| Formula | Symmetry | Theory | Result |
|---|---|---|---|
| tetragonal Al$_{16}$Ni$_{3}$Y$_{4}$ | P4/mmm | r2SCAN meta-GGA | 4d-projected local density of states at the Fermi level per eV per yttrium atom 0.38; 3d-projected local density of states at the Fermi level per eV per nickel atom 0.23; 3p-projected local density of states at the Fermi level per eV per aluminum atom 0.14 |
| monoclinic C$_{16}$H$_{14}$I$_{2}$N$_{2}$ | P2$_{1}$/c | r2SCAN+rVV10 shifted to the HSE06 gap | refractive index n$_{b}$ at 589 nm 1.85; n(589 nm) nearly ⊥ bc 1.88; RI at 589 nm (9° from the c axis) 2.07 |
| monoclinic PdAgO$_{2}$ | P2/m | r2SCAN meta-GGA | rate of change of the band gap with pressure -15.2 meV/GPa; calculated dE_g/d ln V 2.00 eV; calculated direct band gap deformation potential ∂E$_{g}$,dir/∂ln V 0.72 eV; bulk modulus (K) 132 GPa |
| BaZr(PO4)2 | P-3 | HSE06 hybrid DFT | calculated energy gap 6.25 eV |
| cubic PtBaSi | P2$_{1}$3 | r2SCAN meta-GGA | D(E$_{F}$) with spin-orbit interaction 0.21 per eV per atom |
| Y2AgAu | P4/mmm | r2SCAN meta-GGA | worst-axis resistivity scaling figure of merit ρ$_{0}$ × λ 13.2 ×10⁻¹⁶ Ω m² |
| tetragonal Rh$_{2}$Mg$_{2}$Ge | P4/mbm | r2SCAN meta-GGA | average imaginary part of the interband relative permittivity (800–2500 nm) 11 |
| K₂BaSnTe₄ | I-42m | r2SCAN+rVV10 | ab-plane effective electron mass 0.44 mₑ; electron effective mass along [001] 0.36 mₑ |
| InGa5Sn | P4/mmm | r2SCAN meta-GGA | CIELAB lightness L* 95; color coordinate a* 0.00; b* value 0.00; C*$_{ab}$ 1 |
| Ti5Pt6Zn | Immm | r2SCAN meta-GGA | C$_{44}$ 97.1 GPa; C$_{55}$ 139 GPa; C$_{66}$ 101 GPa |
| trigonal CaRb$_{3}$Ge$_{2}$Cl$_{9}$ | P$\bar{3}$m1 | r2SCAN+rVV10 | magnitude of C$_{Q}$(Ge) 0.579 MHz; highest nuclear quadrupole resonance frequency of germanium 0.096 MHz |
| tetragonal Mg$_{4}$La | I4/m | r2SCAN meta-GGA | hyperbolic bandwidth 0.00 eV; average imaginary part of the interband relative permittivity (800–2500 nm) 51 |
| rhombohedral AgSeS | R3m | r2SCAN meta-GGA | CIELAB lightness L* 61; color coordinate a* 9; b* value 28; C*$_{ab}$ 30 |
| trigonal MnGdSbO$_{6}$ | P312 | r2SCAN+U | mean Bader basin volume V$_{Bader}$ of Gd 15.0 Å^3; mean Bader basin volume V$_{Bader}$ of Mn 6.6 Å^3; mean Bader basin volume V$_{Bader}$ of Sb 8.8 Å^3; mean Bader basin volume V$_{Bader}$ of O 13.5 Å^3 |
| tetragonal MnTl$_{4}$Cl$_{6}$ | P4/mnc | r2SCAN+U+rVV10 | average manganese spin moment with its induced spin polarisation included 5 μ_B |
| trigonal Rh$_{12}$Y$_{2}$P$_{7}$ | P$\bar{3}$ | r2SCAN meta-GGA | cell volume per atom 14.4 Å3/atom |
| monoclinic K$_{4}$PdP$_{2}$O$_{8}$ | C2/m | r2SCAN meta-GGA | oxygen 2p occupation number per atom 5.0; occupied O 2p band center relative to the valence band maximum -3.14 eV |
| BaGeP | P21/m | r2SCAN+rVV10 | worst-axis resistivity scaling figure of merit ρ$_{0}$ × λ 61.3 ×10⁻¹⁶ Ω m² |
| orthorhombic In$_{3}$Au$_{3}$Ca | Pmmn | r2SCAN meta-GGA | worst-axis resistivity scaling figure of merit ρ$_{0}$ × λ 24.2 ×10⁻¹⁶ Ω m² |
| triclinic NbCaO$_{4}$ | P$\bar{1}$ | r2SCAN meta-GGA | rate of change of the band gap with pressure -6.5 meV/GPa; calculated dE_g/d ln V 0.57 eV; calculated direct band gap deformation potential ∂E$_{g}$,dir/∂ln V -0.29 eV; bulk modulus (K) 87.0 GPa |
| trigonal YPbRbCl$_{6}$ | P$\bar{3}$1c | r2SCAN shifted to the HSE06 gap with spin–orbit coupling | direct absorption onset at α = 1 μm⁻¹ 4.78 eV; calculated absorption onset relative to the band gap 0.05 eV; direct absorption onset at α = 10 μm⁻¹ 4.78 eV; α$_{direct}$ at λ = 589 nm 0.00 per μm; photovoltaic efficiency limit of a 0.5 μm film from direct optical transitions 0.0 % |
| CsP15 | P-1 | r2SCAN+rVV10 | distance to the convex hull 0.0 meV/atom; atomisation energy per atom 3.51 eV atom⁻¹; ρ 2.50 g/cm3 |
| monoclinic SbXeF$_{7}$ | P2$_{1}$/c | HSE06 hybrid DFT | calculated energy gap 4.69 eV |
| rhombohedral Y$_{8}$CAs$_{3}$S$_{3}$ | R$\bar{3}$m | r2SCAN meta-GGA | CIELAB lightness L* 56; color coordinate a* -5; b* value -6; C*$_{ab}$ 8 |
| HfCu3 | Pmmn | r2SCAN meta-GGA | D(E$_{F}$) with spin-orbit interaction 0.49 per eV per atom; E$_{coh}$ with spin-orbit coupling 4.56 eV atom⁻¹ |
| Ba6Bi2PN | P21/c | r2SCAN+rVV10 | bulk modulus (K) 33.3 GPa |
| SrZrRh2 | P4/mmm | r2SCAN meta-GGA | ⟨q$_{Bader}$⟩(Sr) 1.22 e; ⟨q$_{Bader}$⟩(Zr) 1.66 e; ⟨q$_{Bader}$⟩(Rh) -1.44 e |
| hexagonal Sc$_{4}$InC$_{2}$Bi | P$\bar{6}$m2 | r2SCAN meta-GGA | cell volume per atom 18.7 Å3/atom |
| tetragonal Al$_{5}$Ru$_{4}$Ni | P4/mmm | r2SCAN meta-GGA | C$_{11}$ 327 GPa; C$_{12}$ 155 GPa; C$_{13}$ 146 GPa; C$_{33}$ 346 GPa; C$_{44}$ 126 GPa; C$_{66}$ 140 GPa |
| CeCdV₂O₈ | I-4m2 | r2SCAN meta-GGA | conduction-band effective mass 36.00 mₑ |
| Mn2GaN | P63/mmc | r2SCAN meta-GGA | CIELAB lightness L* 77; color coordinate a* 1; b* value 4; C*$_{ab}$ 4 |
| C15H10F3N5O2 | P-1 | r2SCAN+rVV10 | ⟨q$_{Bader}$⟩(C) 0.35 e; ⟨q$_{Bader}$⟩(H) 0.17 e; ⟨q$_{Bader}$⟩(O) -0.51 e; ⟨q$_{Bader}$⟩(N) -0.77 e; ⟨q$_{Bader}$⟩(F) -0.68 e |